Computed values

Task: estimate the r²SCAN on HSE06 geometries result for a complex of a Sn-for-Hf substitution and a Sn-for-Hf substitution (Sn_{Hf}–Sn_{Hf}) in monoclinic HfO2 (charge +1, spin 1/2, about C1 symmetry, nucleus: O with 2 Sn at 2.05 to 2.10 Å and 1 Hf at 2.10 Å, 2.7 Å from the atom with the most spin) (remark: the sign means little, as η is near 1).
Answer: e²qQ/h for ¹⁷O 2.72 MHz

Task: estimate the r²SCAN on HSE06 geometries result for a Se-for-O substitution (Se_{O}) in baddeleyite (ZrO2) (charge +1, spin 1/2, on the O site with 3 Zr at a mean 2.09 Å, about C1 symmetry, nucleus: O with 4 Zr at 2.18 to 2.28 Å, 2.85 Å from the atom with the most spin) (remark: this charge is never the stable one).
Answer: e²qQ/h for ¹⁷O -0.66 MHz and spin density integrated over the atom's Voronoi cell 0.064 electrons

Task: estimate the r²SCAN on HSE06 geometries result for a Rh-for-Al substitution (Rh_{Al}) in corundum (Al2O3) (charge -3, spin 1/2, about C1 symmetry, nucleus: O with 3 Al at 1.81 to 1.83 Å and 1 Rh at 2.05 Å, 2.05 Å from the atom with the most spin) (remark: this charge is never the stable one).
Answer: e²qQ/h for ¹⁷O -1.41 MHz and spin density integrated over the atom's Voronoi cell 0.037 electrons